DFT results

## ruthenium at the Σ9 (221)[1-10] symmetric tilt grain boundary in fcc rhodium, one solute atom per 0.87 nm²
PBEsol results
remark: only its sign in r2SCAN was checked against measurements
Rice-Wang change in the work of separation per solute atom (negative if embrittling) (solute at its most stable site on either fracture surface): -0.05 eV

## Ni_2 cluster on a 1T-PtSe2 monolayer, lowest form found, unreacted with the surface
PBEsol results
remark: the same calculation in r2SCAN+rVV10 missed its lab check; rests on an intact structure that is metastable against reacting with the surface
binding energy per atom against isolated adatoms (positive if bound): -0.03 eV
energy to detach one atom as an isolated adatom: -0.06 eV
energy per atom relative to the bulk metal: 1.92 eV
binding energy per atom against free atoms (positive if bound): 3.54 eV

## HfZrO4 in Pc, Ta(Hf)–Sc(Hf) center, polar orthorhombic phase, Hf and Zr in alternate (001) planes, charge +1, spin 1/2, about C1 symmetry, nucleus: O with 1 Hf at 2.02 Å, 1 Zr at 2.13 Å and 1 Sc at 2.15 Å, 2.68 Å from the atom with the most spin
DD-PBE0 on HSE06 geometries results
isotropic ¹⁷O hyperfine coupling a: -7.48 MHz
axial ¹⁷O hyperfine coupling b (A∥ = a + 2b): -9.78 MHz
quadrupole coupling eQVzz/h of ¹⁷O: -0.79 MHz
net spin on the atom (in its Voronoi cell): 0.056 electrons

## α-cristobalite SiO2(101) with 4.9 single silanols per nm², band of the O-H stretch of weakly hydrogen-bonded OH bonded to Ru and Si (one mode per cell) at the reacting site after the step O-H* + Ru(EtCp)(dmpd) → O-Ru(dmpd)* + EtCpH (dmpd = 2,4-dimethylpentadienyl), 1.6 nm² cell
rev-vdW-DF2 results
remark: such values missed their lab check in r2SCAN+rVV10; the product may have lower forms
harmonic wavenumber: 3477 cm-1

## gallium zinc oxide (amorphous, 2 Ga per 1 Zn), O atom (bonded to 2 Ga and 1 Zn; 3.11 Å from the defect) at an O vacancy (charge 0; the missing O was bonded to 2 Ga and 1 Zn; nearest metals Ga at 1.4 Å, Zn at 1.7 Å, Ga at 1.8 Å, Zn at 3.3 Å and Ga at 3.5 Å)
r2SCAN results
remark: such values missed their lab check; a learned potential made the glass
quadrupole coupling C_Q of ¹⁷O: 5.01 MHz
field-gradient asymmetry η: 0.79

## reaction Co(acac)2* → Co(CH3C(O)CHC(CH2)O)(acac)* + H* on Co/Si-terminated CoSi(100) precovered with 1.9 acac per nm², 1.56 nm² cell, acac: acetylacetonate
harmonic transition-state theory on RPBE//rev-vdW-DF2 results
remark: may be too fast, as any rise to the separated fragments isn't counted; the reactant is unbound in this method, so this means little
log10 of the forward rate constant in s⁻¹ (200 °C): -13.1
log10 of the forward rate constant in s⁻¹ (300 °C): -8.8
log10 of the forward rate constant in s⁻¹ (400 °C): -5.7

## SiH3SiH2 adsorbed on the Ru/Si-terminated (110) facet of RuSi with CsCl-type structure at an Si precoverage of 14.4 per nm², 0.97 nm² cell
rev-vdW-DF2 results
remark: the surface itself rearranges
shortest bond from adsorbate Si to surface Si: 2.36 Å
Si-H bond length within the adsorbate: 1.50 Å
Si-Si bond length within the adsorbate: 2.35 Å

## O diffusion in bulk hcp Ti
r2SCAN results
remark: this method missed its lab check
energy of the substitutional O above the most stable state of O there: 2.37 eV
energy of the interstitial O above the most stable state of O there: 0.00 eV

## IrF* on Al/Ir-terminated IrAl(110) precovered with 15.6 Al*/nm², 1.02 nm² cell
rev-vdW-DF2 results
work function change on adsorption: 0.74 eV
highest harmonic wavenumber of the adsorbate: 547 cm-1

## amorphous InGaZnO4 network, reaction Ga-O + CH3OH → Ga-OCH3 + H-O of one molecule with one Ga-O bond, at one 1.86 Å bond picked as typical, with the attacked Ga bonded to 5 O, and the leaving O to 2 Ga, 1 In and 1 Zn at angles of 91°, 100° and 158° to the bond
transition-state theory on r2SCAN+rVV10 results
remark: not checked against measurements; a learned potential made the glass; other bonds change too; may be several orders of magnitude too high; the search is unsure in glasses with a metal; the attacked bond doesn't fully break; includes a lasting rearrangement of the glass; no tunnelling or back reaction
log10 of the rate per bond in s⁻¹ (in equilibrium with the gas at 1 bar, 25 °C): -42.1

## gas-phase dissociative ionization e⁻ + MnCp(CO)2(OH2) → MnCp(CO)2⁺ + H2O + 2 e⁻
ωB97M-V//ωB97X-D3(BJ) results
remark: not checked against measurements; a ground state's spin is unsure
thermochemical threshold energy at 0 K: 7.09 eV

## intermediate state in Si-O bond cleavage by OH⁻(aq) in SiO2 represented by the cluster Si(OSiH3)(OH)2-OSiH3, 1 further explicit water, etchant at 1 mol/L, associative path; at this point: adduct
B3LYP-D4/C-PCM results
Si-O distance (bond to the leaving group): 1.784 Å

## wurtzite ZnO in P63mc, Ag on Zn's site next to interstitial Li, charge +1, spin 1/2, about Cs symmetry, nucleus: O with 3 Zn at 1.95 to 1.99 Å and 1 Ag at 2.03 Å, 2.03 Å from the atom with the most spin
HSE06 results
isotropic ¹⁷O hyperfine coupling a: -23.4 MHz
axial ¹⁷O hyperfine coupling b (A∥ = a + 2b): -30.3 MHz
quadrupole coupling eQVzz/h of ¹⁷O: -2.88 MHz
field-gradient asymmetry η: 0.26
net spin on the atom (in its Voronoi cell): 0.180 electrons
net s spin on the atom (in its PAW sphere): 0.004 electrons

## the reaction SiClI2* → SiClI* + I* on Co/Si-terminated CoSi2(110)
rev-vdW-DF2 results
remark: not checked against measurements
reaction energy (each species adsorbed separately): -0.23 eV

## AlN, H(i)–Hf(Al) center, charge -1, spin 1/2, about C1 symmetry, nucleus: Al with 4 N at 1.87 to 1.90 Å, 5.25 Å from the atom with the most spin
DD-PBE0 on HSE06 geometries results
remark: rough, as it's sensitive to the k-mesh; the isotropic part lacks core polarization
isotropic ²⁷Al hyperfine coupling a: 32.1 MHz
axial ²⁷Al hyperfine coupling b (A∥ = a + 2b): 1.20 MHz

## tetragonal (P42/nmc) HfO2 with Ag on 6.25% of the cation sites and compensating vacancies on 4.69% of the O sites, stress-free, one quasi-random Hf30Ag2O61 cell
r2SCAN results
remark: not checked against measurements; the tetragonal cell is distorted, and is tetragonal only on average
mean optical permittivity: 4.67

## WC in P-6m2, dissolved Pd, rich limits set by the pure elements or spontaneous vacancies, ignoring other compounds
optB86b-vdW on r2SCAN geometries results
remark: not checked against measurements
equilibrium activation energy of diffusion as an interstitial, from its most stable site (W-rich): 9.28 eV
equilibrium activation energy of diffusion as an interstitial, from its most stable site (C-rich): 9.77 eV

## amorphous In-Ga-Zn-O (In:Ga:Zn = 2:1:1), O atom (bonded to 1 In and 2 Ga; 2.00 Å from the defect) at interstitial H (charge +1; as a hydroxyl; nearest metals Ga at 2.4 Å, Ga at 2.6 Å, Ga at 2.8 Å, In at 3.1 Å and Zn at 3.1 Å)
LAK on r2SCAN geometries results
remark: such values missed their lab check; a learned potential made the glass
quadrupole coupling C_Q of ¹⁷O: -3.76 MHz

## free-standing 1H-WS2 monolayer with one top-face S monovacancy and a single N atom on the sheet
RPBE-D3(0) on r2SCAN+rVV10 geometries results
remark: r2SCAN+rVV10 missed the one such barrier measured; a lower path may be missing; partly strain, at r2SCAN+rVV10's lattice constant
energy relative to the free atom (at the transition state for passing through): 1.12 eV
energy relative to ½ N2 (at the transition state for passing through): 6.15 eV
energy relative to an adatom on the pristine sheet (at the transition state for passing through): 2.36 eV

## TiSi2 in Fddd, randomly placed Rh atoms on Ti sites, 2.9 per 100 lattice sites, or 9% of the Ti sites
PBEsol results
shortest distance from Rh to the nearest Rh: 3.23 Å
shortest distance from Rh to the nearest Ti: 3.13 Å
shortest distance from Rh to the nearest Si: 2.46 Å
shortest distance from Ti to the nearest Ti: 3.13 Å
shortest distance from Ti to the nearest Si: 2.48 Å
shortest distance from Si to the nearest Si: 2.45 Å

## baddeleyite (ZrO2), Os(Zr), charge +1, spin 3/2, about C1 symmetry, nucleus: Zr with 7 O at 2.04 to 2.25 Å, 3.22 Å from the atom with the most spin
HSE06 results
net spin on the atom (in its Voronoi cell): 0.003 electrons
net s spin on the atom (in its PAW sphere): 0.003 electrons
net p spin on the atom (in its PAW sphere): 0.001 electrons

## vapor-phase conversion of Ti(CH3)Cl3 and SiCl4 into TiCl4 and SiCl3CH3 by exchange of ligands
r2SCAN-D4//ωB97X-D3(BJ) results
remark: not checked against measurements
reaction enthalpy at 298 K: -94.5 kJ/mol

## clean W(110), surface W atom (bonded to 10 W, and to O and Si of the adsorbate; 0.1 Å above the adsorbate-free surface's top heavy atom) beside intact adsorbed Si(OEt)4, coverage 0.88 per nm²
PBEsol ΔSCF on r2SCAN+rVV10 geometries results
remark: its lab check passed, but had no case like this; partly dissociated, with a bond stretched by over 18%; at best metastable, as a reacted form is lower
core-level W 4f7/2 binding energy (from the Fermi level, calibrated to one measured line): 31.27 eV
core-level W 4f7/2 binding-energy shift (relative to the substrate's own line): -0.12 eV

## the reaction NbCl5* → NbCl4* + Cl* on Si-terminated NbSi2(10-12) precovered with 9.8 H per nm², 1.53 nm² cell
optB88-vdW//rev-vdW-DF2 results
remark: the same calculation in rev-vdW-DF2 missed its lab check on clean surfaces' barriers; the surface itself rearranges; the layer rearranges into a higher form than its reference, and a lower one may exist
activation barrier from the adsorbed reactant: 0.23 eV
energy of the transition state relative to the gas-phase reactant: -1.23 eV
energy of the transition state less that on the clean surface, both relative to the gas: 0.95 eV